First-principles data

| compound | space group | case | functional | remark | result | observed |
|---|---|---|---|---|---|---|
| RhHfAs | Pnma | - | r2SCAN | - | zz component of the Rh electric-field-gradient tensor in its principal axis system 1.04 ×10²¹ V/m²; Rh-site field-gradient asymmetry parameter 0.11 | - |
| Fe2TiO4 | P21 | - | r2SCAN | - | Néel temperature T$_{N}$ 62 K; magnetic transition temperature (MFA) 250 K; Curie–Weiss θ -300 K | Fe2TiO4 (ulvöspinel, Fd-3m): Néel temperature 120 K (approximate) |
| GeSi$_{3}$ | P-4m2 | - | r2SCAN | signs depend on the cell's orientation | linear electrooptic coefficient r13 (electronic only) -0.04 pm/V; linear electrooptic coefficient r51 (electronic only) -0.04 pm/V | - |
| ScGa2AlO6 | C2/c | - | r2SCAN | - | effective mass of the hole polaron 8.5 m0 | - |
| In$_{9}$Ir$_{4}$La$_{11}$ | Cmmm | - | r2SCAN | - | zz component of the Ir electric-field-gradient tensor in its principal axis system 37.9 ×10²¹ V/m²; Ir-site field-gradient asymmetry parameter 0.54; magnitude of the Ir quadrupole coupling constant 747 MHz; highest ν$_{NQR}$(Ir) 391 MHz | - |
| GeO$_{2}$ | I-4m2 | for T = 600 K | r2SCAN | - | upper cut-off frequency enclosing 90% of the integrated spectral thermal conductivity κ(ω) 163 cm⁻¹ | - |
| Ca2ScSbO6 | P21/c | W on Sb's site | r2SCAN with HSE06 band edges | further charges may be stable | charge-state transition level (+/0) referenced to the VBM 4.33 eV; donor ionization energy (+/0) 1.45 eV | - |
| Co(SO4)2 | C2/m | at 300 K | r2SCAN+U+rVV10 | - | lattice thermal conductivity 6.2 W/m·K; lattice thermal conductivity κ$_{pure}$ of isotopically pure material 6.2 W/m·K; κ$_{L}$ at 100 nm grain size 5.1 W/m·K; lattice contribution to the thermal diffusivity 2.9 mm²/s; heat-capacity-weighted anharmonic phonon linewidth as a percentage of frequency 1.5 | - |
| LaHfPt | P4/nmm | - | r2SCAN | - | zz component of the La electric-field-gradient tensor in its principal axis system -2.30 ×10²¹ V/m²; magnitude of the La quadrupole coupling constant 11.5 MHz; highest ν$_{NQR}$(La) 2.46 MHz; zz component of the Hf electric-field-gradient tensor in its principal axis system 14.0 ×10²¹ V/m² | - |
| Ca6IrZn | Amm2 | 193Ir Mössbauer spectrum | r2SCAN | - | ΔE$_{Q}$(Ir) 0.69 mm/s; zz component of the Ir electric-field-gradient tensor in its principal axis system 4.39 ×10²¹ V/m²; Ir-site field-gradient asymmetry parameter 0.41 | - |
| SnBa$_{2}$ | Pnma | p-type conduction | r2SCAN + SOC | The undoped crystal's own electrons and holes change the coefficient by 10 μV/K or more up to 10¹⁹ per cm³ at 600 K and up to 10²⁰ at 900 K, and the second set's often at heavier doping and lower temperature too. Those values, of which some even have their sign reversed, hang on the gap, and on giving electrons and holes the same relaxation time. r2SCAN usually makes a gap too narrow. HSE06 gives these bands a gap of 0.38 eV | (S²σ/τ)_max at T = 600 K subject to abs(S) ≥ 100 μV/K 11 ×10¹⁰ W/(m K² s) | - |
| C$_{22}$H$_{10}$N$_{8}$PtS$_{8}$ | P-1 | - | r2SCAN+rVV10 shifted to the HSE06 gap | - | direct optical absorption coefficient α at λ = 589 nm 9.5 per μm | - |
| ZnS | P3m1 | p-type conduction | r2SCAN + SOC | - | thermoelectric power at 900 K and a carrier density of 1e+18 cm⁻³ 727 μV K⁻¹; thermoelectric power at 900 K and a carrier density of 1e+19 cm⁻³ 529 μV K⁻¹; thermoelectric power at 900 K and a carrier density of 1e+20 cm⁻³ 333 μV K⁻¹; thermoelectric power at 900 K and a carrier density of 1e+21 cm⁻³ 153 μV K⁻¹ | - |
| PtPdY$_{3}$ | P-1 | - | r2SCAN | - | zz component of the Pt electric-field-gradient tensor in its principal axis system 15.4 ×10²¹ V/m²; Pt-site field-gradient asymmetry parameter 0.76 | - |
| ziesite (V$_{2}$Cu$_{2}$O$_{7}$) | - | - | r2SCAN | - | Cu RMS displacement per axis at 298 K 0.092 Å; V RMS displacement per axis at 298 K 0.083 Å; O RMS displacement per axis at 298 K 0.120 Å | - |
| IrRh$_{3}$Ca$_{2}$Sb$_{4}$ | P-4m2 | 193Ir Mössbauer resonance | r2SCAN | - | ΔE$_{Q}$(Ir) -0.77 mm/s; zz component of the Ir electric-field-gradient tensor in its principal axis system -4.96 ×10²¹ V/m²; Ir-site field-gradient asymmetry parameter 0.00 | - |
| VGaO$_{4}$ | C2/m | Mo dopant on a vanadium site | r2SCAN with HSE06 band edges | further charges may be stable | donor ionization energy (+/0) 0.71 eV | - |
| FeVSe3 | P21 | - | r2SCAN+rVV10 | - | average volume of iron atoms by Bader partitioning 12.7 Å^3; average volume of vanadium atoms by Bader partitioning 10.4 Å^3; average volume of selenium atoms by Bader partitioning 28.0 Å^3 | - |
| Sn$_{2}$Sb$_{2}$Te$_{4}$S | P-3m1 | p-type conduction | HSE06 + SOC | - | peak thermoelectric power factor per relaxation time at 300 K 19 ×10¹⁰ W/(m K² s); peak thermoelectric power factor per relaxation time at 600 K 55 ×10¹⁰ W/(m K² s); peak thermoelectric power factor per relaxation time at 900 K 81 ×10¹⁰ W/(m K² s) | - |
| RbC$_{6}$O$_{2}$Br$_{4}$ | P2$_{1}$2$_{1}$2$_{1}$ | - | r2SCAN | - | minimum C–O interatomic distance 1.25 Å; shortest C–C bond length 1.37 Å; minimum C–Br interatomic distance 1.88 Å; minimum Rb–O interatomic distance 2.86 Å | - |
| MnLa$_{2}$C$_{4}$ | Ibam | - | r2SCAN + SOC | - | Mn orbital magnetic moment (spin quantization axis along b) 0.019 μB; Mn orbital moment for magnetization along the c axis 0.021 μB | - |
| NbAg$_{3}$Cl$_{8}$ | C222 | - | r2SCAN+rVV10 shifted to the HSE06 gap | - | direct optical absorption coefficient α at λ = 589 nm 7.8 per μm | - |
| Rb$_{2}$MoO$_{6}$Se | Pnma | for T = 300 K | r2SCAN | - | percentage contribution of four-phonon processes to the scattering of heat-carrying phonons 14; coherences' conductivity κ$_{C}$ as a percentage of total lattice thermal conductivity 30 | - |
| Au$_{2}$PtF$_{8}$ | P2$_{1}$/c | - | r2SCAN | - | zz component of the Au electric-field-gradient tensor in its principal axis system -22.6 ×10²¹ V/m²; Au-site field-gradient asymmetry parameter 0.16; magnitude of the Au quadrupole coupling constant 299 MHz; highest ν$_{NQR}$(Au) 150 MHz | - |
| pyrochlore Ru$_{2}$Ca$_{2}$O$_{7}$ | - | - | r2SCAN + SOC | - | Ru orbital moment for magnetization along the c axis -0.008 μB; Ru orbital moment for magnetization along [110] -0.008 μB | - |
| PtCrB | Cmcm | - | r2SCAN | - | zz component of the B electric-field-gradient tensor in its principal axis system 0.45 ×10²¹ V/m²; magnitude of the B quadrupole coupling constant 0.437 MHz; highest ν$_{NQR}$(B) 0.227 MHz | - |
| wolframite-type MgWO4 | P2/c | Mg on W's site, in the growth that favours it most | r2SCAN with HSE06 band edges | - | charge-state -4 formation energy (E$_{F}$ at the VB maximum) 17.14 eV | - |
| chalcopyrite SnZnN$_{2}$ | I-42d | Sb dopant on a Sn site, equilibrated with the crystal's decomposition phases | r2SCAN with HSE06 band edges | further charges may be stable | formation energy (E$_{F}$ = E$_{g}$/2) 0.08 eV | - |
| Mn3Ni3Sn2 | R3m | - | r2SCAN + SOC | - | magnetocrystalline anisotropy constant -0.094 MJ/m³; magnetic anisotropy ΔE -0.022 meV per magnetic atom | - |
| TaVO5 | P21/c | W on Ta's site, site 4e at 0.06 0.25 0.36, in the growth that favours it most | r2SCAN with HSE06 band edges | further charges may be stable | formation energy (E$_{F}$ = E$_{g}$/2) -0.96 eV | - |
| Al$_{5}$PtV$_{6}$ | Immm | - | r2SCAN | - | E$_{hull}$ 21 meV atom⁻¹ | - |
| Zn$_{9}$CuRu$_{2}$ | P4/mmm | - | r2SCAN | metallic, and in good metals electrons carry most of the heat | longitudinal sound velocity 4.86 km/s; shear-wave speed c$_{s}$ 2.46 km/s; average elastic wave velocity v$_{m}$ 2.76 km/s; characteristic Debye temperature Θ 346 K; κ$_{min}$ 0.97 W/m·K | - |